First-principles data

Task: estimate the DFT-r2SCAN result for tetragonal Ag<sub>2</sub>CaMg (space group P4/mmm).
Answer: calcium 3d density of states at the Fermi energy per eV per calcium atom 0.47 and silver 4d density of states at the Fermi energy per eV per silver atom 0.027

Q: What does DFT-HSE06 give for hexagonal Al<sub>12</sub>LaO<sub>19</sub> (space group P6<sub>3</sub>mc)?
A: The largest unsigned sphere-projected magnetic moment among lanthanum sites is 0.25 μB.

Task: estimate the DFT-r2SCAN result for FeRuIrSi (space group F-43m).
Answer: E<sub>f</sub> -0.45 eV atom⁻¹

Task: estimate the r2SCAN+rVV10 result for monoclinic C<sub>3</sub>H<sub>10</sub>BF<sub>4</sub>N (space group P2<sub>1</sub>/m).
Answer: pressure derivative of the band gap 190 meV/GPa, calculated volume deformation potential of the band gap a<sub>V</sub> -3.12 eV, calculated dE_g^dir/d ln V -3.24 eV and bulk modulus (K) 16.4 GPa